{"formula": "rhombohedral Ga2ZnRhSc4", "sg": "R-3m", "case": "neutral Ga vacancy (V_Ga), vs. pure elements, 32 atoms/cell", "xc": "SevenNet-0 (machine-learned potential)", "defect formation enthalpy ΔH_f [eV]": 1.60}
{"formula": "monoclinic VTiSrO5", "sg": "C2/c", "case": "neutral vanadium vacancy (Vac_V), vs. pure elements, 32 atoms/cell", "xc": "r²SCAN", "defect formation enthalpy ΔH_f [eV]": 5.15}
{"formula": "tetragonal ordered Mg3In0.5Al0.5", "sg": "P4/mmm", "case": "neutral In vacancy (V_In), vs. pure elements, 32 atoms/cell", "xc": "GGA-PBEsol", "remark": "doubtful", "defect formation enthalpy ΔH_f [eV]": 1.23}
{"formula": "hexagonal Zn6Cu6Mg", "sg": "P6/mmm", "case": "neutral Mg-on-Zn antisite (Mg_Zn) (15-fold site), vs. pure elements, 39 atoms/cell", "xc": "GGA-PBEsol", "defect formation enthalpy ΔH_f [eV]": -0.19}
{"formula": "monoclinic LaKGeS4", "sg": "P21", "case": "neutral Ge-on-S antisite (Ge_S) (site 4 of 4), vs. pure elements, 28 atoms/cell", "xc": "mBEEF", "remark": "doubtful: it includes the strain energy of another functional's geometry", "defect formation enthalpy ΔH_f [eV]": 4.16}
{"formula": "tetragonal Pd8Sc2Te", "sg": "P4/mmm", "case": "neutral H at an interstitial site (H_i), vs. pure elements, 33 atoms/cell", "xc": "r²SCAN", "defect formation enthalpy ΔH_f [eV]": 0.14}
{"formula": "trigonal ordered HfS0.5Se1.5", "sg": "P3m1", "case": "neutral Se-on-S antisite (Se_S), vs. pure elements, 24 atoms/cell", "xc": "rev-vdW-DF2", "defect formation enthalpy ΔH_f [eV]": 0.57}
{"formula": "monoclinic HfLa2O5", "sg": "C2/c", "case": "neutral O vacancy (V_O) (site 3 of 3), vs. pure elements, 48 atoms/cell", "xc": "HSE", "defect formation enthalpy ΔH_f [eV]": 6.55}
{"formula": "Rb2KAs", "sg": "P63/mmc", "case": "neutral F interstitial, 32-atom cell, from the pure elements", "xc": "mBEEF", "remark": "doubtful: it includes the strain energy of another functional's geometry", "defect formation enthalpy ΔH_f [eV]": -4.88}
{"formula": "rhombohedral Zr4N3", "sg": "R3m", "case": "neutral N vacancy (V_N) (site 3 of 3), Zr-rich case, periodic cell with 28 atoms", "xc": "GGA-PBEsol", "defect formation enthalpy ΔH_f [eV]": -0.46}
{"formula": "Ga8P7As", "sg": "Cm", "case": "neutral Ga vacancy (site 3 of 8), 32-atom cell, from the pure elements", "xc": "GGA-PBEsol", "remark": "doubtful: it relaxed to a cell whose proportions differ from the given one's by over 8%", "defect formation enthalpy ΔH_f [eV]": 4.19}
{"formula": "trigonal Al2CrHf3C2", "sg": "P3m1", "case": "neutral N at an interstitial site (N_i), vs. pure elements, 32 atoms/cell", "xc": "GGA-PBEsol", "defect formation enthalpy ΔH_f [eV]": -1.94}
{"formula": "MgB2S4", "sg": "I4/m", "case": "neutral S vacancy, 56-atom cell, from the pure elements", "xc": "r²SCAN", "defect formation enthalpy ΔH_f [eV]": 3.68}
{"formula": "orthorhombic Ga6Fe6Hf", "sg": "Immm", "case": "neutral Fe vacancy (V_Fe) (site 2 of 2), vs. pure elements, 26 atoms/cell", "xc": "BEEF-vdW", "remark": "doubtful: it includes the strain energy of another functional's geometry", "defect formation enthalpy ΔH_f [eV]": 1.60}
{"formula": "triclinic Nb3Se5", "sg": "P1", "case": "neutral Se vacancy (V_Se) (site 7 of 10), Nb-rich case, periodic cell with 48 atoms", "xc": "r2SCAN+SOC", "remark": "doubtful: it includes the strain energy of another functional's geometry", "defect formation enthalpy ΔH_f [eV]": 1.56}
{"formula": "triclinic Si7Ge2Sn5", "sg": "P1", "case": "neutral Si-on-Sn antisite (Si_Sn) (site 3 of 5), vs. pure elements, 42 atoms/cell", "xc": "GGA-PBEsol", "defect formation enthalpy ΔH_f [eV]": 0.00}
{"formula": "Sr2Ir4SnSb3", "sg": "P-4m2", "case": "neutral Sr vacancy, 30-atom cell, from the pure elements", "xc": "optB88-vdW", "remark": "doubtful: it includes the strain energy of another functional's geometry", "defect formation enthalpy ΔH_f [eV]": 3.28}
{"formula": "orthorhombic ZrSc2O", "sg": "Cmmm", "case": "neutral O vacancy (V_O), vs. pure elements, 36 atoms/cell", "xc": "r²SCAN", "defect formation enthalpy ΔH_f [eV]": 6.34}
{"formula": "NbNiSi2", "sg": "P4/nmm", "case": "neutral Si-on-Nb antisite, 32-atom cell, from the pure elements", "xc": "HSE", "remark": "doubtful: it includes the strain energy of another functional's geometry", "defect formation enthalpy ΔH_f [eV]": 4.90}
{"formula": "rhombohedral AuSr4N2I", "sg": "R-3m", "case": "neutral Au-on-I antisite (Au_I), vs. pure elements, 32 atoms/cell", "xc": "r²SCAN", "defect formation enthalpy ΔH_f [eV]": 2.55}
{"formula": "orthorhombic In4NP2As", "sg": "Amm2", "case": "neutral As vacancy (V_As), vs. pure elements, 32 atoms/cell", "xc": "GGA-PBEsol", "defect formation enthalpy ΔH_f [eV]": 0.77}
{"formula": "rhombohedral CrTiC", "sg": "R3m", "case": "neutral C vacancy (V_C), vs. pure elements, 36 atoms/cell", "xc": "r²SCAN", "defect formation enthalpy ΔH_f [eV]": 2.01}
{"formula": "trigonal Ta5HfN6", "sg": "P-3m1", "case": "neutral Hf vacancy (V_Hf), vs. pure elements, 48 atoms/cell", "xc": "r²SCAN", "defect formation enthalpy ΔH_f [eV]": 1.97}
{"formula": "cubic GaRhFeZr", "sg": "F-43m", "case": "neutral Fe vacancy (V_Fe), vs. pure elements, 32 atoms/cell", "xc": "GGA-PBEsol", "defect formation enthalpy ΔH_f [eV]": 0.33}
{"formula": "NaAuGe", "sg": "Imm2", "case": "neutral Au vacancy, 24-atom cell, from the pure elements", "xc": "r2SCAN+SOC", "remark": "doubtful: it includes the strain energy of another functional's geometry", "defect formation enthalpy ΔH_f [eV]": 1.30}
{"formula": "cubic BiInTi6", "sg": "Pm-3", "case": "neutral In vacancy (V_In), vs. pure elements, 32 atoms/cell", "xc": "r2SCAN+D3(BJ)-ATM", "defect formation enthalpy ΔH_f [eV]": 4.22}
{"formula": "rhombohedral Cu2NiIrSc4", "sg": "R-3m", "case": "neutral Sc-on-Cu antisite (Sc_Cu), vs. pure elements, 32 atoms/cell", "xc": "r²SCAN", "defect formation enthalpy ΔH_f [eV]": 1.56}
{"formula": "tetragonal BiIn3Mg12", "sg": "P4/mmm", "case": "neutral C at an interstitial site (C_i), vs. pure elements, 32 atoms/cell", "xc": "GGA-PBEsol", "remark": "doubtful", "defect formation enthalpy ΔH_f [eV]": 0.63}
{"formula": "MgHgSe2", "sg": "Pmn21", "case": "neutral O interstitial, 32-atom cell, from the pure elements", "xc": "r2SCAN+D4", "defect formation enthalpy ΔH_f [eV]": -0.87}
{"formula": "cubic Pt7Ge", "sg": "Fm-3m", "case": "neutral Ge vacancy (V_Ge), Pt-rich case, periodic cell with 32 atoms", "xc": "PET-MAD-S 1.6 (machine-learned potential)", "defect formation enthalpy ΔH_f [eV]": 0.43}
{"formula": "tetragonal GaPdCoTi", "sg": "I-4m2", "case": "neutral Ti vacancy (V_Ti), vs. pure elements, 32 atoms/cell", "xc": "GGA-PBEsol", "defect formation enthalpy ΔH_f [eV]": 2.54}
{"formula": "trigonal Zn4Cd4SSe7", "sg": "P3m1", "case": "neutral Cd vacancy (V_Cd) (site 4 of 4), vs. pure elements, 48 atoms/cell", "xc": "r2SCAN+D3(BJ)-ATM", "defect formation enthalpy ΔH_f [eV]": 3.27}